According to ωB97X-D3(BJ), the exchange reaction ZrCl4(g) + AlH3(g) → ZrHCl3(g) + AlH2Cl(g) has a length of the newly formed Zr–H bond in the first product of 1.82 Å, a first-product Mayer bond order for the newly created Zr–H bond of 0.98, a q_Hirshfeld(Zr) in product 1 of 0.64 e, an interatomic distance R(Al-Cl) of the newly created bond in the second product of 2.10 Å, a Mayer bond order (MBO) of the newly formed Al–Cl bond in the second product of 1.18 and a q_Hirshfeld(Al) in product 2 of 0.52 e.

At the ωB97X-D3(BJ) level, gaseous ZrH2Cl (name: chlorodihydridozirconium) (remark: a structure keeps a stray imaginary mode) shows a centre-to-ligand Zr–H distance of 1.869 Å, a Zr–Cl distance of 2.337 Å, a Cl–Zr–H interatomic angle of 120 degrees and a H–Zr–H angle of 119 degrees.